Formula & Space group & System & Functional & Surface energy γ [J/m²] \\
\hline
tetragonal HfPd5In4 intermetallic & P4/mmm & (110) face, d_slab = 9.4 Å & r²SCAN & 0.97 \\